Simulation summary

Formula	Symmetry	Case	Theory	Remark	Result
Li2BaMg2Si2(10-10) slab	R-3m	5.2 Å film	r2SCAN	-	N(E) within ~0.2 eV of E_F 0.353 states/eV per atom
CrMoAs2(010) slab	Pmc2_1	12.5 Å film	LDA	-	work function Φ 3.79 eV
ZrSe2Br2	P-1	-	HSE06+D3	-	theoretical smallest direct gap 2.186 eV
RhPoBr	C2/m	-	r2SCAN+D3(BJ)	-	formation enthalpy -0.52 eV per atom
CaGd2O4	Fd-3m	-	PBEsol	-	lattice parameter along the a axis 9.665 Å
K2BaTa3O9	P-3m1	zirconium atom occupying a tantalum lattice site (site 2 of 2), 1 in 6	LAK	doubtful: it includes the strain energy of another functional's geometry	substitution energy -2.13 eV
ThSi2-type YSi2	-	arsenic atom occupying a silicon lattice site, 1 in 20	MS0	doubtful: it includes the strain energy of another functional's geometry	substitution energy -0.23 eV
BaRh2Zn(11-20) slab	R3m	6.6 Å film	HSE06	-	N(E) within ~0.2 eV of E_F 0.506 states/eV per atom